Simulation summary

optB86b-vdW gives a 5-layer stack of WSe2 in AbA BcB CaC AcA CbC stacking (sites lettered from the bottom, anions in capitals) (remark: not checked against measurements) an average electrostatic potential at the atoms of layer 2 relative to those of layer 1 (layers numbered from the bottom) of -41.1 mV, an average electrostatic potential at the atoms of layer 3 relative to those of layer 2 (layers numbered from the bottom) of -50.0 mV, an average electrostatic potential at the atoms of layer 4 relative to those of layer 3 (layers numbered from the bottom) of -1.7 mV and an average electrostatic potential at the atoms of layer 5 relative to those of layer 4 (layers numbered from the bottom) of -57.7 mV.

rev-vdW-DF2 gives a bilayer of H-MoSTe (S-Mo-Te from the bottom) on WSe2 in AbA CbC stacking (sites lettered from the bottom, anions in capitals, strained to a common lattice) (remark: not checked against measurements) a theoretical bandgap energy of 0.35 eV.